| compound | space group | method | result |
|---|---|---|---|
| NaNpO6Ti | #163 | DFT (r2SCAN) | hole mass (in the ab plane) 2.4 m_e; hole mass (along c) 7.2 m_e |
| Be4P3Rb | #123 | DFT (r2SCAN) | hole mass (in the ab plane) 0.29 m_e; hole mass (along c) 7.5 m_e |
| K2PbO3 | Pnma | DFT (r2SCAN) | hole mass (along a) 4.7 m_e; hole mass (along b) 37 m_e; hole mass (along c) 46 m_e |
| AlBCs2S4 | #70 | r2SCAN+rVV10 | hole mass (along a) 1.0 m_e; hole mass (along b) 1.8 m_e; hole mass (along c) 21 m_e |
| Ba4O12Ru3Y | #8 | DFT (r2SCAN) | hole mass (along b) 9.7 m_e; hole mass (at 7° from [101]) 37 m_e |
| F7KRb2V2 | #139 | r2SCAN+U | hole mass (in the ab plane) 48 m_e |
| Ag2F6GaLi | #14 | DFT (r2SCAN) | hole mass (at 17° from a) 6.0 m_e; hole mass (at 17° from the normal to the ab plane) 8.7 m_e; hole mass (along b) 13 m_e |
| F6H3NSb | #15 | r2SCAN+rVV10 | hole mass (along [10−1]) 20 m_e; hole mass (at 21° from [101]) 29 m_e; hole mass (along b) 30 m_e |
| CaCl6InY | #163 | r2SCAN+rVV10 | hole mass (in the ab plane) 1.2 m_e; hole mass (along c) 0.93 m_e |
| BiVO4 | C2/c | DFT (r2SCAN) | hole mass (along [101]) 1.3 m_e; hole mass (along b) 1.5 m_e; hole mass (along [10−1]) 2.1 m_e |
| beta-NaFeO2-type lithium selenogallate | - | DFT (r2SCAN) | hole mass (along a) 0.46 m_e; hole mass (along b) 1.6 m_e; hole mass (along c) 2.1 m_e |
| F5LaSn | #15 | DFT (r2SCAN) | hole mass (at 16° from the normal to the bc plane) 1.4 m_e; hole mass (at 16° from c) 2.5 m_e; hole mass (along b) 4.3 m_e |
| C6H2CdN2O4 | P21/c | r2SCAN+rVV10 | hole mass (at 17° from the normal to the ab plane) 1.8 m_e; hole mass (along b) 4.2 m_e; hole mass (at 17° from a) 4.4 m_e |
| C8H8CuN14O4 | #14 | r2SCAN+rVV10 | hole mass (along b) 23 m_e |
| F6HfMn | #148 | r2SCAN+U | hole mass (in the ab plane) 39 m_e |
| C6H16F2N2O6SU | P-1 | r2SCAN+rVV10 | hole mass (at 5° from a) 16 m_e |
| O3SnTi | #87 | r2SCAN+rVV10 | hole mass (in the ab plane) 0.69 m_e; hole mass (along c) 1.8 m_e |
| AgCeF6K | #147 | DFT (r2SCAN) | hole mass (in the ab plane) 49 m_e |
| HN3Pa2 | #12 | DFT (r2SCAN) | hole mass (along b) 0.66 m_e; hole mass (at 9° from [10−1]) 1.6 m_e; hole mass (at 26° from [101]) 1.9 m_e |
| Br6NaTl5 | #12 | r2SCAN+rVV10 | hole mass (at 13° from [10−1]) 0.55 m_e; hole mass (at 12° from [101]) 1.1 m_e; hole mass (along b) 1.6 m_e |
| Cs2CdZn2S4 | C2/m | r2SCAN+rVV10 | hole mass (along b) 0.40 m_e; hole mass (at 4° from the normal to the ab plane) 7.4 m_e; hole mass (at 4° from a) 39 m_e |
| C18H12Br2N2Pd | #2 | r2SCAN+rVV10 | hole mass (at 3° from [1−10]) 7.9 m_e; hole mass (at 10° from [110]) 9.7 m_e; hole mass (at 10° from the normal to the ab plane) 40 m_e |
| CsKTe5 | #8 | r2SCAN+rVV10 | hole mass (along b) 0.21 m_e; hole mass (at 12° from the normal to the ab plane) 0.47 m_e; hole mass (at 12° from a) 0.89 m_e |
| C8H14N2O7S2 | #13 | r2SCAN+rVV10 | hole mass (along a) 7.9 m_e; hole mass (along b) 15 m_e |
| CdCrF6K | #163 | r2SCAN+U | hole mass (in the ab plane) 40 m_e |
| potassium yttrium sulfate | #148 | DFT (r2SCAN) | hole mass (in the ab plane) 5.4 m_e; hole mass (along c) 5.3 m_e |
| AtBr2Tl | #166 | r2SCAN+rVV10 | hole mass (in the ab plane) 1.8 m_e; hole mass (along c) 13 m_e |
| EuLuCuTe3 | Cmcm | r2SCAN+rVV10 | hole mass (along a) 7.3 m_e; hole mass (along c) 33 m_e; hole mass (along b) 33 m_e |
| ordered CsI0.75Br0.25 | #65 | r2SCAN+rVV10 | hole mass (along c) 3.1 m_e; hole mass (along b) 9.5 m_e; hole mass (along a) 10 m_e |
| ZnGa2Te3S | P1 | r2SCAN+rVV10 | hole mass (along [110]) 0.24 m_e; hole mass (at 15° from [011]) 0.63 m_e; hole mass (at 21° from [1−10]) 3.2 m_e |
| BiVO3 | P21/c | r2SCAN+U | hole mass (along b) 1.9 m_e; hole mass (at 27° from the normal to the bc plane) 2.7 m_e; hole mass (at 27° from c) 4.4 m_e |
| Br8Cs2Ge3 | #12 | r2SCAN+rVV10 | hole mass (along b) 2.5 m_e; hole mass (at 28° from [101]) 6.9 m_e; hole mass (at 17° from [10−1]) 48 m_e |